| Formula | System | Theory | Remark | Result |
|---|---|---|---|---|
| substrate-free film of 10 cation layers cut parallel to (11-20) from a wurtzite-type AlN crystal (P63mc) | at -2% biaxial strain, bare | r²SCAN+rVV10 | the same calculation in HSE06 missed its lab check; the k-mesh can miss a band edge | E_vac − E_VBM(bulk) averaged over both surfaces 6.06 eV |
| asymmetric 39° GB with boundary planes (2 -1 2) and (3 -7 14) in WSi2 with the C11b structure | - | RPBE | not checked against measurements; a lower structure may exist | E_GB 2.11 J m⁻² |
| amorphous oxide with a metal composition of In:Ga:Zn = 4:2:3 | In atom (bonded to 5 O at 2.04 to 2.23 Å), defect-free, quenched sample 2 | HSE06 on r²SCAN geometries | such values missed their lab check, which had only other elements; a learned potential made the glass | ¹¹⁵In nuclear quadrupole coupling constant (C_Q) -170 MHz |
| Co at the Σ11 (113)[1-10] symmetric tilt grain boundary in fcc Ir | substituting for Ir, 8.16 solute atoms per nm² | GGA-PBEsol | - | Co solute magnetic moment 1.42 μB |
| baddeleyite-type hafnia | H_i–F_i pair, net spin 1 μB at charge -1 and 0 μB at charge -2, in a metastable form at charge -1 | DD-r²SCAN | one charge is never the lowest (negative U); the pair isn't bound at some charges; the host also self-traps holes; such values missed their lab check | full width at half maximum of the emission band at 0 K for hole capture at charge -2 0.57 eV |
| amorphous SiO2 with 4.1 OH/nm² | bis(ethylcyclopentadienyl)ruthenium adsorbed on a full inhibitor layer of methanesulfonic acid (bound by MeSO3H + OH* → CH3SO3* + H2O; 3.4 per nm²), less one molecule per cell,, 1.45 nm² cell | HSE06-D3(BJ)//r²SCAN+rVV10 | not checked against measurements; one patch of a glass that a learned potential made; the slab has a lower form | molecular adsorption energy (negative if bound) -0.95 eV |
| gas-phase dissociation AlH(nPr) → AlH + nPr | - | B2GP-PLYP-D3(BJ)//ωB97X-D3(BJ) | not checked against measurements | 0 K bond dissociation energy 1.75 eV |
| magnesium-doped wurtzite ZnO (33.3% of cation sites) | (0001) film at -2% biaxial strain, one quasi-random Zn32Mg16O48 cell | r²SCAN+rVV10 | - | (Z*_11 + Z*_22)/2 of Zn, mean, with axis 3 along c 1.99 e; mean Z*_33 of Zn (3 ∥ c) 2.08 e; (Z*_11 + Z*_22)/2 of Mg, mean, with axis 3 along c 1.89 e; mean Z*_33 of Mg (3 ∥ c) 1.95 e; (Z*_11 + Z*_22)/2 of O, mean, with axis 3 along c -1.95 e; mean Z*_33 of O (3 ∥ c) -2.03 e |
| dipolar dissociation (DD) channel e⁻ + NBr3 → Br⁻ + [NBr2]⁺ + e⁻ (gas phase) | - | CCSD(T)//ωB97X-D3(BJ) | not checked against measurements | thermochemical onset at 0 K 7.44 eV |
| gas-phase reaction SiMe3(NMe2) + HF → SiMe2F(NMe2) + CH4 | - | ωB97M(2)//PBE0-D3(BJ) | not checked against measurements; the barrier from the reactants' complex may be much higher | ΔH^‡ at 298 K for one step, referenced to isolated reactants 129.4 kJ/mol |
| reaction of adsorbed NH with adsorbed O to form adsorbed OH and adsorbed N on ruthenium (10-15) | - | harmonic transition-state theory on optB88-vdW//rev-vdW-DF2 | the same calculation in rev-vdW-DF2 missed its lab check on barriers | log10(k_f/s⁻¹) at 200 °C, per site at unit coverages 5.9; log10(k_f/s⁻¹) at 300 °C, per site at unit coverages 7.1; log10(k_f/s⁻¹) at 400 °C, per site at unit coverages 8.0; log10 of the site-normalized backward rate constant in s⁻¹ at unit coverages, 300 °C 7.7 |
| an adlayer of N(CH3)2 on Al/Co-terminated CoAl(110) | 0.91 nm² cell | rev-vdW-DF2 | not checked against measurements; the surface itself rearranges; at best metastable in rev-vdW-DF2; a forced packing, past saturation; lies above a mixture of thinner and denser layers in rev-vdW-DF2 | E_f/adsorbate (mean) at 7.7 per nm², gas references CH4, NH3 and H2 3.16 eV |
| Cl substituting for Mo at the coincidence interface of tetragonal MoSi2(110) with β-Si3N4(0001) | substituting on the most compressed Mo site, one solute atom per 0.53 nm², matched at 3:1 surface cells, rotated by 29.9°, Si3N4 strained by 3.1% and 2.8% | r²SCAN | not checked against measurements; an idealized interface, with no sites tried inside the Si3N4; the solute relaxes over 1 Å off that site | energy change on moving the solute from a substitutional site in bulk MoSi2 to the segregation site -5.36 eV |
| SiMe2(NMe2)2 adsorbed on bare Ta(110) | coverage 0.81 per nm², intact | r²SCAN+rVV10 | at best metastable, as a reacted form is lower in r2SCAN+rVV10 | surface deformation energy 0.59 eV; adsorbate contribution to the deformation energy 0.88 eV; interaction energy of adsorbate and substrate frozen in their adsorbed geometries -3.24 eV; nonlocal correlation contribution to the adsorption energy (dispersion) -0.84 eV |
| low-density non-crystalline InGaZnO4 (mass density 4.75 g/cm³) | In atom (neighbours O at 2.12, 2.15, 2.19 and 2.21 Å; H at 1.80 Å; nearest metal Ga at 3.31 Å; 1.8 Å from the defect) at an O vacancy holding one H (charge +1; as H on metal; the missing O was bonded to 1 In and 2 Ga; nearest metals In at 2.0 Å, Ga at 2.7 Å, Ga at 2.9 Å, Zn at 3.2 Å and Zn at 3.3 Å) | r²SCAN | such values missed their lab check, which had only other elements; a learned potential made the glass; includes a lasting rearrangement of the glass | ¹¹⁵In nuclear quadrupole coupling constant (C_Q) 289 MHz; quadrupole asymmetry parameter η 0.83 |
| Sr-doped m-HfO2 (P21/c), 3.12 cat% Sr, with 1.56% compensating O vacancies | stress-free, one quasi-random Hf31SrO63 cell | r²SCAN+rVV10 | - | average Born effective charge of Sr 2.68 e; average Born effective charge of Hf 5.11 e; average Born effective charge of O -2.56 e |
| H-passivated Si0.5Ge0.5(001)-2×1, except at the reaction site, pseudomorphic to Si with −2.0% in-plane strain | reaction SiH2Cl2(g) → SiH2Cl* + Cl* (dissociative adsorption; SiH2Cl goes to the Ge atom and Cl to the Si atom) at the two atoms of one dimer (bare Si and bare Ge), 2.36 nm² cell | transition-state theory on RPBE//r²SCAN+rVV10 | r2SCAN+rVV10 missed its lab check on barriers; a barrierless path may exist; one random arrangement of the alloy | lg(r/s⁻¹) per free surface site, gas → TS, 1 Torr, 400 °C -2.5; lg(r/s⁻¹) per free surface site, gas → TS, 1 Torr, 600 °C -1.6; lg(r/s⁻¹) per free surface site, gas → TS, 1 Torr, 800 °C -1.0; lg(r/s⁻¹) per free surface site, gas → TS, 1 Torr, 1000 °C -0.6 |
| GaN (gallium(III) nitride) | Pt_i center, net spin 0 μB at charge +2 and 1 μB at charge +1 | HSE | such values missed their lab check | relaxation energy in charge state +2, from the equilibrium geometry of charge state +1 1.08 eV; Huang–Rhys factor for lattice relaxation after the charge-state change +1 → +2, evaluated in charge state +2 52; effective phonon energy at charge +2, +2/+1 configuration coordinate 18 meV; relaxation energy in charge state +1, from the equilibrium geometry of charge state +2 0.73 eV; Huang–Rhys factor for lattice relaxation after the charge-state change +2 → +1, evaluated in charge state +1 43; effective phonon energy at charge +1, +2/+1 configuration coordinate 14 meV |
| the reaction Mo(CH2CHCHCH2)2* → Mo(CH2CHCHCH2)(CH2CHCCH2)* + H* on Mo(110) | - | rev-vdW-DF2 | this method missed its lab check; the barrier may be far too high, as the path may not begin at the reactant's lowest pose | energy barrier for the surface reaction from the adsorbed initial state 1.00 eV |
| an isolated pair of neutral V and Mn atoms | lowest electronic state found, the interaction energy over the bare nuclei's repulsion | scalar-relativistic r²SCAN | not checked against measurements; r2SCAN's free V atom has a configuration that isn't the lowest in CCSD(T) | Coulomb screening factor for atoms 0.8 Å apart 0.0145; Coulomb screening factor for atoms 0.9 Å apart 0.00912; Coulomb screening factor for atoms 1 Å apart 0.00563; Coulomb screening factor for atoms 1.1 Å apart 0.00325; Coulomb screening factor for atoms 1.2 Å apart 0.00167; Coulomb screening factor for atoms 1.3 Å apart 0.000692 |
| isolated neutral Ca–Co diatomic system | lowest electronic state found | scalar-relativistic r²SCAN | - | E(HOMO) at a distance of 1.1 Å -3.12 eV; E(HOMO) at a distance of 1.2 Å -3.04 eV; E(HOMO) at a distance of 1.3 Å -3.00 eV; E(HOMO) at a distance of 1.4 Å -3.02 eV; E(HOMO) at a distance of 1.5 Å -3.12 eV; E(HOMO) at a distance of 1.6 Å -3.00 eV |
| NH on the Al/Ir-terminated (110) surface of IrAl | - | rev-vdW-DF2 | - | d(N_ads–Al_surf), shortest 1.91 Å; d(N_ads–Ir_surf), shortest 2.21 Å; d(N–H) in the adsorbate 1.02 Å |
| SrTiO3 perovskite | (111) film clamped to the lattice of SrMoO3, space group Cc, pseudocubic axes a ≤ b ≤ c, single domain at 0 K and fixed strain | GGA-PBEsol | the same calculation in r2SCAN+rVV10 missed its lab check; functionals disagree over twofold along one direction; functionals give different space groups; the cell is polar, so this may be a frozen ferroelectric's response; omits the quantum motion that keeps real SrTiO3 non-polar | smallest eigenvalue of the static dielectric tensor 90.6; intermediate principal static relative permittivity 125; ε_static (largest eigenvalue) 309 |
| indium gallium oxide (amorphous, 3 In per 1 Ga) | O atom (bonded to 2 In and 1 Ga; 2.90 Å from the defect) at an O vacancy (charge 0; the missing O was bonded to 2 In and 1 Ga; nearest metals Ga at 1.6 Å, In at 2.2 Å, In at 2.6 Å, Ga at 3.0 Å and In at 3.6 Å) | r²SCAN | such values missed their lab check; a learned potential made the glass | C_Q (e²qQ/h) of ¹⁷O 3.60 MHz; quadrupole asymmetry parameter η 0.82 |